DFT results

Formula, Symmetry, Case, Functional, Result, experiment
paralstonite Ba0.5Ca0.5CO3, -, -, HSE06 hybrid DFT, calculated minimum direct band gap 6.10 eV, -
Ag15CuTa15NbO48, "P1, #1", -, r2SCANh, average volume per atom 12.0 A^3/atom, -
W3Tc7CoSi5, R3m, -, r2SCAN meta-GGA, shear modulus 103 GPa; elastic modulus 274 GPa, -
Nb10O23, "C2/m, #12", -, r2SCAN meta-GGA, average volume per atom 13.9 A^3/atom, -
BaPaW2N6, "P4/mmm, #123", -, r2SCAN meta-GGA, crystallographic density Dx 8.92 g/cm3; decomposition energy ΔEd (compound minus competing phases) -60 meV per atom; cohesive energy per atom 6.44 eV atom⁻¹; density of states at the Fermi energy 0.29 per eV per atom, -
V2CuAl5, "P4/mmm, #123", -, r2SCAN meta-GGA, formation energy from the elements -0.22 eV atom⁻¹, -
NaB5C, "P4mm, #99", -, r2SCAN meta-GGA, shear modulus 96 GPa; elastic modulus 240 GPa, -
KNaTlAlF6, F-43m, -, r2SCAN meta-GGA, crystallographic density Dx 4.90 g/cm3; decomposition energy ΔEd (compound minus competing phases) 3 meV per atom; cohesive energy per atom 4.51 eV atom⁻¹, -
4H-gallium(III) antimonide, -, -, r2SCAN meta-GGA, shear modulus 35 GPa; elastic modulus 86 GPa, "GaSb (phase not stated): shear modulus 34.2 GPa (isotropic average); GaSb (sphalerite, F-43m): Young's modulus 76 GPa"
ReAlSi, I4mm, -, r2SCAN meta-GGA, formation energy from the elements -0.51 eV atom⁻¹, -
Zr12SnTa2W2O36, "C2, #5", -, r2SCAN meta-GGA, crystallographic density Dx 6.31 g/cm3; decomposition energy ΔEd (compound minus competing phases) 35 meV per atom; cohesive energy per atom 7.20 eV atom⁻¹, -
Ni2PdPt2, "R-3m, #166", -, r2SCAN meta-GGA, total magnetic moment per atom 0.00 μB per atom, -
MgIn4ON4, Pmc21, -, HSE06 hybrid DFT, calculated minimum direct band gap 0.92 eV; bandgap calculated with spin–orbit coupling (SOC) 0.92 eV, -
Hf3TaVSi3N, P-31m, (0001) surface, r2SCAN meta-GGA, γ_surf 2.37 J/m², -
Li4ZnGe2Te3S4, "C2, #5", -, HSE06 hybrid DFT, calculated band-gap energy 2.70 eV, -
Gd3Lu4ScH8O8, "P-4, #81", -, r2SCAN meta-GGA, formation energy from the elements -2.42 eV atom⁻¹, -
CdSc2O4, "Cmcm, #63", -, r2SCAN meta-GGA, crystallographic density Dx 5.39 g/cm3; decomposition energy ΔEd (compound minus competing phases) 64 meV per atom; cohesive energy per atom 5.96 eV atom⁻¹, -
Pd3Sn2Ge, "Pnma, #62", -, r2SCAN meta-GGA, average volume per atom 18.4 A^3/atom, -
MgVO2, "I4_1/amd, #141", "Va_V^{×} center, V-rich regime", r2SCAN+U, energy of formation 0.73 eV, -
Hf7SnV8W4O48, "P1, #1", -, r2SCAN meta-GGA, total magnetic moment per atom 0.00 μB per atom, -
Al2Se3 (aluminium selenide), "Imm2, #44", -, HSE06 hybrid DFT, formation energy from the elements -0.98 eV atom⁻¹, "Al2Se3 (phase not stated): formation enthalpy -135.5 kcal/mol (298 K, combustion microbomb calorimetry)"
YTiSi, "P4/nmm, #129", -, r2SCAN meta-GGA, mean energy for a set of vacant lattice sites 2.50 eV, -
ErGaS3, "Ama2, #40", -, optB86b-vdW, average volume per atom 24.8 A^3/atom, -
Pb2Pd2O7 (110), "Fd-3m, #227", -, r2SCAN meta-GGA, work function Φ 5.57 eV, -